DFT results

When the removal of one surface atom as H2O(g) on initially pristine α-Al2O3(0001) with HBr adsorbed at 10.2 nm⁻² (cell area 1.37 nm²) is calculated with r2SCAN+rVV10 (remark: not checked against measurements; a rebuilt layer, which a real surface needn't reach; an upper bound), the lowest-energy removal cost among the sites examined, any ligands taken off the surface is 0.90 eV.
When the 8-formula-unit perovskite SrHfO3 cell containing 1 Ca in place of Hf and 1 vacant O site (minimum-energy configuration among those examined, symmetry P1, at zero applied stress) is calculated with r2SCAN+rVV10 (remark: not checked against measurements), the ⟨Sr–X⟩ bond length is 2.668 angstrom, the length of the shortest bond to any strontium atom is 2.423 angstrom, the Sr-site ECoN is 7.5, the greatest distance of any Sr atom from its ideal site is 0.30 angstrom, the ⟨Hf–X⟩ bond length is 2.072 angstrom and the length of the shortest bond to any hafnium atom is 1.882 angstrom.
When an O atom (neighbours Ga at 1.88 Å (which has 3 O), In at 2.12 Å (6 O), In at 2.17 Å (6 O); 3.1 Å from the defect) at an O vacancy (charge 0; the missing O was bonded to 1 In and 2 Ga; nearest metals Ga at 1.5 Å, Ga at 1.6 Å, In at 2.3 Å, In at 3.5 Å and Ga at 3.6 Å) in amorphous In-Ga oxide (In:Ga = 1:1) (1 eV broadening, energy scale calibrated to ZnO's measured peak) is calculated with r2SCAN with half a core hole (remark: not checked against measurements; a learned potential made the glass; includes a lasting rearrangement of the glass), the O K-edge absorption intensity at the top of peak 1 of 4 (as a cross section) is 0.98 Mb, the absolute height of the 2nd of 4 peaks in the oxygen K-edge absorption spectrum is 0.94 Mb, the oxygen K-edge X-ray absorption cross section at peak 3 of 4 is 0.87 Mb and the cross section at the 4th of 4 maxima in the O K-edge XANES is 0.39 Mb.
We ran transition-state theory on rev-vdW-DF2//r2SCAN+rVV10 (no better than guessing on published processes) on the initial uptake of tetrakis(dimethylamido)zirconium with no inhibitor on bare TiN(100) versus hydroxylated monoclinic ZrO2(-111), with 4.5 bridging OH per nm² (precursor at 10 Pa) (remark: this method missed its lab check on sticking probabilities; first steps on ideal surfaces, not a film's selectivity; this approach missed its lab check on selectivity; uptake on TiN(100) may be too high; uptake on ZrO2 may be too high) and found that its log₁₀ of the uptake selectivity ratio, TiN(100) over ZrO2, at 150 °C is 0.0, its log₁₀ of the uptake selectivity ratio, TiN(100) over ZrO2, at 250 °C is 0.0 and its log₁₀ of the uptake selectivity ratio, TiN(100) over ZrO2, at 350 °C is 0.0.
We ran r2SCAN+rVV10 on polar orthorhombic ZrO2 doped with 6.25% Si (cation-site basis), dopant-ordered by filling adjacent cation planes perpendicular to the Pca2_1 c axis in turn (stress: 0, cell: Zr30Si2O64, polarization switching: homogeneous, path: via tetragonal) (remark: this method missed its lab check; the path passes a structure below both polar states; real films switch at far lower fields) and found that its Ec,int from the path's maximum slope, forward direction is 30.4 MV/cm and its intrinsic coercive field from the maximum slope of the switching path, backward is 16.7 MV/cm.
We ran CCSD(T)//PBE0-D3(BJ) on the gas-phase reaction Nb(NMe2)5 → NbH(NMe2)4 + MeN=CH2 (remark: not checked against measurements; the saddle lies below the separated products) and found that its ΔH‡ (298 K), one step is 146.4 kJ/mol.
We ran r2SCAN+rVV10 on (benzene)(1,3-cyclohexadiene)ruthenium adsorbed on a full inhibitor layer of butanethiol (bound by BuSH → C4H9S* + ½ H2; 5.7 per nm²), less one molecule per cell, on bare Ru(0001) (1.57 nm² cell) (remark: not checked against measurements) and found that its molecular adsorption energy (negative if bound) is -0.66 eV.
We ran r2SCAN with a full core hole on an O atom (neighbours Ga at 1.86 Å (which has 5 O), Zn at 1.91 Å (4 O), In at 2.06 Å (5 O); 2.53 Å from the defect) at an O vacancy (charge +2; the missing O was bonded to 1 In and 2 Ga; nearest metals In at 1.8 Å, Ga at 1.9 Å, Ga at 2.2 Å, Ga at 3.5 Å and Zn at 3.7 Å) in a-In–Ga–Zn–O with cation ratio In:Ga:Zn = 1:2:1 (1 eV broadening applied, energy calibrant: measured ZnO peak) (remark: such values missed their lab check; a learned potential made the glass; includes a lasting rearrangement of the glass) and found that its O K-edge XAS peak position (5th of 5 peaks) is 543.9 eV.
We ran HSE06-D3(BJ)//r2SCAN+rVV10 on the reaction Ge (adatom) + Sb (top layer) → Ge (top layer) + Sb (adatom) (an adatom's exchange into the top layer) on clean Si(001)-(2×1) with a top layer of Sb (surface supercell of 2.36 nm²) (remark: not checked against measurements) and found that its reaction barrier is 1.01 eV and its reverse activation energy is 0.67 eV.
We ran r2SCAN-D4//ωB97X-D3(BJ) on the gas-phase electron-impact dissociative ionization e + CH2I → CHI⁺ + H + 2e (remark: not checked against measurements) and found that its thermochemical onset at 0 K is 13.02 eV.
When a shorted capacitor of wurtzite AlN (0001) between LaO-ended LaNiO3(001) electrodes (8 cation planes thick, cubic perovskite LaNiO3 strained to fit the film, abrupt single-domain model) is calculated with spin-polarized r2SCAN+rVV10 on geometries relaxed without spin (remark: the same calculation in r2SCAN+rVV10 missed its lab check; an electrode reconstructed; a band edge is near the Fermi level in r2SCAN+rVV10, so carriers may spill into the film; includes any change in the interface's bonding), the n-type Schottky barrier for P away from the electrode relative to P toward it is 4.45 eV.
When SiH3N(C(CH3)(NCH3))(CH3) adsorbed on Ru/Si-terminated CsCl-type RuSi(110) is calculated with detailed balance with unit sticking on r2SCAN+rVV10//rev-vdW-DF2 (remark: the same calculation in rev-vdW-DF2 missed its lab check on binding energies; some starts fell apart, so it may be short-lived), the log10 k_des (s⁻¹) at 200 °C is -6.5, the log10 k_des (s⁻¹) at 300 °C is -1.9 and the log10 k_des (s⁻¹) at 400 °C is 1.2.
When a free-standing (100) slab, 1.23 nm thick, of silver (Fm-3m, #225) (6-layer slab at 300 K, current in the [011] direction) is calculated with RPBE on rescaled r2SCAN geometries (remark: not checked against measurements), the ballistic conductance normalised to width is 13.2 G₀/nm, the area-specific ballistic conductance G_bal/A is 0.812 ×10¹⁵ S/m², the ballistic conductance per area normalized to the bulk value is 0.937 and the conductivity normalised by its bulk value at the same constant τ is 0.890.
We ran r2SCAN + Boltzmann transport with a constant mean free path on Lu6Ni2Sn (Immm, #71) (crystal structure from r²SCAN, cell edges a, b, c in order of increasing length) (remark: this method missed its lab check; the bands' parts of the mean Hall coefficient nearly cancel, so unequal scattering could change even its sign) and found that its apparent Hall density at T = 295 K based on the magnitude of the average RH is 4.11 ×10²² cm⁻³ and its Hall mobility at 295 K divided by the mean free path in nm is 0.357 cm²/(V s).
When AlMe2Cl on the clean, unpassivated GaSb(110) surface (0.63 intact molecules per nm²) is calculated with ωB97M-V//r2SCAN+rVV10 (remark: the same calculation in r2SCAN+rVV10 missed its lab check), the adsorption energy relative to half a free dimethylaluminum chloride molecule, [AlMe2Cl]2 is -0.75 eV.
When polar orthorhombic ZrO2 (space group 29) with cation-site Er at 6.25% and compensating O vacancies on 1.56% of the O sublattice ((111) film, +2% biaxial strain, one Zr30Er2O63 SQS) is calculated with r2SCAN+rVV10, the density is 6.055 g/cm3 and the effective polar phonon frequency is 270 cm-1.
We ran r2SCAN+rVV10 on α-quartz SiO2(0001) (9.7 geminal silanols per nm²) with adsorbed N2H4 (0.70 intact molecules per nm²) and found that its slab deformation energy is 0.36 eV, its ΔE_def of the adsorbate is 0.03 eV, its adsorbate-surface interaction energy E_int at the adsorbed geometry is -1.12 eV, its non-local van der Waals contribution to the adsorption energy is -0.15 eV, its zero-point energy change upon adsorption (ΔZPE) is 0.08 eV and its highest harmonic wavenumber of the adsorbate is 3549 cm-1.
When tricarbonyl(cycloheptatriene)molybdenum adsorbed on amorphous MoO3 with 4.1 OH/nm² (model of the native oxide on Mo) (supercell area of 1.46 nm²) is calculated with rev-vdW-DF2//r2SCAN+rVV10 (remark: not checked against measurements; an electron probably moves on adsorption; one patch of a glass that a learned potential made), the molecular adsorption energy (negative if bound) is -1.00 eV.
When polar orthorhombic Hf0.5Zr0.5O2 (space group 29) with cation-site In at 12.5% and compensating O vacancies on 3.12% of the O sublattice (stress-free, single Hf14Zr14In4O62 special quasirandom structure, lowest-barrier path found without constraints for polarization reversal in 32 formula units) is calculated with HSE06 on r2SCAN+rVV10 geometries (remark: not checked against measurements), the ΔEsw (switching barrier) is 23.3 meV per formula unit.
When randomly placed Rh vacancies in Rh2Si (Pnma) (6.2 per 100 lattice sites, or 9% of the Rh sites) is calculated with r2SCAN on PBEsol geometries (remark: the perfect host distorts too), the rough proportion of the projected density of states (PDOS) at the Fermi energy due to silicon is 3 % and the rough proportion of the projected density of states (PDOS) at the Fermi energy due to rhodium is 97 %.
We ran r2SCAN+rVV10 on Gd,Nb-codoped polar orthorhombic HfO2 (Pca2₁) with 6.25% Gd and 6.25% Nb on the cation sites (fully relaxed, single Hf28Gd2Nb2O64 SQS) and found that its density is 10.124 g/cm3 and its effective polar phonon frequency is 302 cm-1.
When a Ga atom (neighbours O at 1.84, 1.85 and 1.88 Å; nearest metal Zn at 2.83 Å; 1.7 Å from the defect) with the most spin in its sphere at an O vacancy holding one H (charge 0; as H on metal; the missing O was bonded to 1 Ga and 3 Zn; nearest metals Ga at 1.7 Å, Zn at 2.0 Å, Zn at 2.0 Å, Zn at 2.2 Å and Zn at 3.1 Å) in gallium zinc oxide (amorphous, 1 Ga per 5 Zn) is calculated with DFT-r2SCAN (remark: not checked against measurements; a learned potential made the glass; this method's Ga and In couplings were 30 to 70% too small in two measured radicals; the isotropic part lacks core polarization; this form is never the stable one in HSE06), the ⁶⁹Ga Fermi-contact hyperfine constant is 1557 MHz, the ⁶⁹Ga principal hyperfine coupling (smallest in magnitude) is 1491 MHz, the principal ⁶⁹Ga HFCC (middle in magnitude) is 1493 MHz and the largest-magnitude principal value of the ⁶⁹Ga hyperfine tensor is 1686 MHz.
We ran r2SCAN-D4//ωB97X-D3(BJ) on the gas-phase ion-pair formation e⁻ + V(NH2)2 → V(NH2)⁺ + NH2⁻ + e⁻ (remark: not checked against measurements) and found that its thermochemical onset at 0 K is 9.78 eV.
We ran RPBE on the Σ11 (441)/(-2-25)[1-10] asymmetric tilt grain boundary in fcc Cu (remark: the same calculation in r2SCAN missed its lab check; a lower structure may exist; may depend on the cell's size) and found that its GB energy is 0.598 J/m2.
We ran r2SCAN+rVV10 on the reaction Al(OCH3)3* → Al vacancy + Al(OCH3)3(g) at a top Al atom (originally bonded to 4 F and 2 O) on AlOF in the amorphous phase (reconstructed surface, 1.39 nm² cell) (remark: not checked against measurements; one site of one small amorphous model) and found that its energy required for desorption of the etch product is 6.55 eV.
We ran DFT-r2SCAN on a hydrogen interstitial defect complexed with zinc at the gallium position in beta-gallium oxide (charge 0, on the Ga site with 4 O at 1.84 to 1.87 Å, atom: Zn with 4 O at 1.87 to 2.05 Å, part of the defect) and found that its net Bader charge on Zn in the ground state is 1.31 e.
We ran HSE06 on r2SCAN+rVV10 geometries on Mg-doped monoclinic HfO2 (P21/c) with Mg on 3.12% of cation sites and charge-compensating vacancies on 1.56% of O sites (lattice-matched to the polar phase's (111) plane under -1% biaxial strain, own minimum-energy orientation, cation disorder from a single Hf31MgO63 SQS) (remark: not checked against measurements; the monoclinic phase is strongly distorted) and found that its computed energy gap (counting any defect levels) is 5.62 eV.
We ran r2SCAN+rVV10 on RuO4(ads) on β-Si3N4(0001), surface termination 6.0 NH2/nm² + 6.0 NH/nm² (0.67 intact molecules per nm²) (remark: the gap nearly closes, so it's sensitive to the cell and method) and found that its shortest nonbonded Ru···N distance between adsorbate Ru and surface N is 3.69 angstrom and its maximum change in Ru–O bond length upon adsorption is 0.014 angstrom.
We ran BEEF-vdW on rescaled rev-vdW-DF2 geometries on a single Rh dopant replacing a host atom 4.4 Å under the Mo(110) surface (remark: the same calculation in rev-vdW-DF2 missed its lab check on pure metals) and found that its ΔE_sub (Rh from Rh(s), Mo to Mo(s)) is 0.54 eV.
When the aqueous equilibrium [Ce(C3H2O4)(H2O)8]⁺ ⇌ [Ce(C3H2O4)(OH)(H2O)6] + H2O + H⁺ (ligand, in any protonation state: malonate) is calculated with LC-ωPBE-D3(BJ)/SMD//B3LYP-D4 with no outer waters and a literature proton hydration energy (remark: the same calculation in ωB97M-V/SMD missed its lab check; the method's mean absolute error on like measurements is 4.1 log units), the pKa (25 °C) is 11.6.
We ran DFT-r2SCAN on a nitrogen interstitial defect in 4H-silicon carbide (P63mc, #186) (lowest-energy state along the hop path) (remark: a rival form or path lies close; not checked against measurements) and found that its minimum eigenvalue of the elastic dipole tensor P(q = -1), electron chemical potential at the VBM (positive for a defect that expands the host) is 5.8 eV, its second-largest principal value of the elastic dipole tensor Pij at q = -1 with the Fermi level at the valence band edge (positive sign for expansion) is 6.6 eV and its maximum principal elastic dipole, charge -1, EF − E_VBM = 0 (positive for expansion) is 33.5 eV.
We ran DFT-r2SCAN on Te-doped GaAs (F-43m, 3.4×10²⁰ cm⁻³, 1.56% of As sites substituted) (neutral dopants in a periodic supercell, undoped r2SCAN lattice parameters, without SOC) (remark: not checked against measurements) and found that its computed forbidden energy gap of the dopant-free host is 0.925 eV.